Task: estimate the PET-OMAD-S (machine-learned potential) result for Cs2MgI4 (I4/mmm).
Answer: mean atomic volume 44.4 Å³/atom

Task: estimate the GFN1-xTB (tight binding) result for In₄NAs₃ (#160) ((0001) in-plane biaxial strain of -0.8%).
Answer: strain energy 0.920 meV/atom and average in-plane stress (tensile positive) -0.634 GPa

Task: estimate the r2SCAN meta-GGA result for YPdAs (F-43m) (on the lattice of YPdSb).
Answer: frequency of the lowest Γ-point optical mode (negative values denote imaginary frequencies) 102.6 cm⁻¹

Q: What does DFT (PBEsol) give for InGaTe₂ (#31)?
A: The K_0 is 33 GPa.

Q: What does r2SCAN meta-GGA give for Zn₅Cu₄ (#139) (under 12 GPa)?
A: The mean atomic volume is 11.7 Å³/atom.

Task: estimate the BLYP result for K₂HfRuO₆ (#225) (lattice fixed to that of K₂NbRuO₆).
Answer: mean density of states in a window of roughly ±0.2 eV centred on E_F 0.483 states/eV per atom

Q: What does DFT (PBEsol) give for NaAsF₆ (#148)?
A: The K_0 is 9 GPa.

Task: estimate the GLLB-SC result for löllingite (FeAs₂) (under 8 GPa).
Answer: calculated lowest direct bandgap 1.008 eV

Q: What does GLLB-SC give for Ruddlesden-Popper Ba₂SnO₄ (#139) ([001]–[100] shear strain: +4.5%)?
A: The calculated VBM–CBM gap is 5.34 eV.

Q: What does HSE06 hybrid DFT give for Ti₂ZrC (#194)?
A: The elastic tensor component C33 is 223.0 GPa, the elastic tensor component C44 is 48.67 GPa, the Poisson's ratio (Hill) is 0.275, the polycrystalline longitudinal sound velocity is 6.567 km/s, the speed of sound (shear waves, polycrystal) is 3.660 km/s and the Debye characteristic temperature from elastic data is 487.1 K.

Task: estimate the vdW-DF2 result for NaTlS (P4/nmm) (remark: doubtful).
Answer: hole conductivity effective mass (directional harmonic mean) 0.921 m_0

Q: What does r2SCAN meta-GGA give for TiGa₂Al (#139)?
A: The bulk resistivity at room temperature is 11.9 micro-ohm cm.

Q: What does r2SCAN meta-GGA give for Rh₂In₂Sn (#164) ((0001) in-plane biaxial strain of -1.5%)?
A: The perpendicular strain ε_⊥ along the (0001) normal is 1.331 %.

Task: estimate the DFT (PBEsol) result for NaCa₂AsO (#123).
Answer: mean atomic volume 19.0 Å³/atom

Q: What does HSE06 hybrid DFT give for CaPtGe (#44)?
A: The calculated VBM–CBM gap is 0.00 eV.

Task: estimate the SevenNet-0+D3(BJ) (machine-learned potential) result for InGa₄P₃As₂ (#160) (+1.5% strain applied along the [112̄0] axis).
Answer: strain energy 1.101 meV/atom and tension-positive uniaxial stress 1.074 GPa

Task: estimate the HSE06 hybrid DFT result for Mn2Fe2Ni (I4mm) (+1% uniaxial strain along [001]).
Answer: mean density of states in a window of roughly ±0.2 eV centred on E_F 0.397 states/eV per atom, spin polarization near the Fermi level -38.47 %, largest single-site spin moment (m_max) 4.244 μ_B and tension-positive uniaxial stress 1.258 GPa

Task: estimate the PET-MAD-S 1.6 (machine-learned potential) result for InGaAl₂P₄ (#156).
Answer: E_f -0.56 eV atom⁻¹

Q: What does MS-PBEl give for BaMg₂Zn (#160)?
A: The mean density of states in a window of roughly ±0.2 eV centred on E_F is 0.810 states/eV per atom and the average v_F is 3.963 10⁵ m/s.

Task: estimate the TASK result for TlHI2 (C2/c).
Answer: hole conductivity effective mass (directional harmonic mean) 0.933 m_0

Task: estimate the DFT (PBEsol) result for Co₂LiSn (#225).
Answer: K_0 143 GPa

Task: estimate the N12 result for trirutile MgBi₂O₆ (+3% strain applied along the [001] axis).
Answer: calculated VBM–CBM gap 0.00 eV
Measurements on unstrained MgBi2O6 (P42/mnm) find an optical gap of 1.8 eV (diffuse reflectance).

Task: estimate the DFT (PBEsol) result for Hg₆SeSTe₄ (#5) (remark: doubtful: two programs disagree under PBEsol).
Answer: electron band mass 0.31 m_0

Task: estimate the HSE06 hybrid DFT result for IrCo₂Ga₃ (#123).
Answer: mean density of states in a window of roughly ±0.4 eV centred on E_F 0.297 states/eV per atom, spin polarization near the Fermi level -33.33 % and largest single-site spin moment (m_max) 1.343 μ_B

Task: estimate the SevenNet-l3i5 (machine-learned potential) result for Ge₂STe (#8) ((100) in-plane biaxial strain of +1.5%) (remark: doubtful: it relaxed to a cell whose proportions differ from the given one's by over 8%).
Answer: frequency of the lowest Γ-point optical mode (negative values denote imaginary frequencies) 48.11 cm⁻¹

Q: What does r2SCAN meta-GGA give for MnPt2 (Immm) (remark: not the ground state)?
A: The mean atomic volume is 15.1 Å³/atom.

Task: estimate the HSE06 hybrid DFT result for Ir₂Pt (#71).
Answer: mean density of states in a window of roughly ±0.2 eV centred on E_F 0.885 states/eV per atom and average v_F 5.526 10⁵ m/s

Task: estimate the HISS result for YNiHgGe2 (I-4m2) (on the lattice of YNiHgSi2).
Answer: frequency of the lowest Γ-point optical mode (negative values denote imaginary frequencies) 46.50 cm⁻¹

Task: estimate the optB86b-vdW result for BaSe₃ (#12).
Answer: E_f -1.06 eV atom⁻¹

Q: What does PET-MAD-S 1.6+D3(BJ) (machine-learned potential) give for ZnSbS₃ (#12)?
A: The mean atomic volume is 22.7 Å³/atom.

Q: What does DFT (PBEsol) give for RbKCa₂P₂ (#99)?
A: The elastic tensor component C13 is 18.39 GPa, the elastic tensor component C33 is 41.65 GPa, the elastic tensor component C44 is 5.69 GPa, the Poisson's ratio (Hill) is 0.306, the polycrystalline longitudinal sound velocity is 4.152 km/s and the speed of sound (shear waves, polycrystal) is 2.196 km/s.

Q: What does SevenNet-0 (machine-learned potential) give for Sr3Y2O6 (I4/mmm)?
A: The frequency of the lowest Γ-point optical mode (negative values denote imaginary frequencies) is -110.7 cm⁻¹.